First-principles data

Task: estimate the r²SCAN+SOC result for electrons in YAlO3 (R-3c).
Answer: highest power factor over relaxation time (300 K) 13 ×10¹⁰ W/(m K² s), highest power factor over relaxation time (600 K) 32 ×10¹⁰ W/(m K² s) and highest power factor over relaxation time (900 K) 57 ×10¹⁰ W/(m K² s)

Task: estimate the r²SCAN+rVV10 and r²SCAN result for hexagonal caesium cadmium chloride (P6₃/mmc, no. 194).
Answer: electron Frohlich coupling 3.45, electron polaron binding 78 meV, electron polaron mass 0.93 m_e and mean longitudinal polar phonon 21 meV